Task: estimate the transition-state theory on r2SCAN+rVV10 (no better than guessing on published processes) result for the initial uptake of Mo(CO)6 after the inhibitor (dimethylamino)trimethylsilane (100 Pa; a layer with a one-molecule gap in each cell wherever it stays) on bare W(110) vs. amorphous Si₃N₄ (4.3 nm⁻² NH₂, 4.3 nm⁻² NH) (precursor at 10 Pa) (remark: this method missed its lab check on sticking probabilities; first steps on ideal surfaces, not a film's selectivity; one patch of a glass that a learned potential made; the slab has a lower form; this approach missed its lab check on selectivity; uptake on W(110) may be too high).
Answer: log10[uptake rate on W(110) / uptake rate on Si₃N₄] at 150 °C 11.8, log10[uptake rate on W(110) / uptake rate on Si₃N₄] at 250 °C 10.3 and log10[uptake rate on W(110) / uptake rate on Si₃N₄] at 350 °C 9.3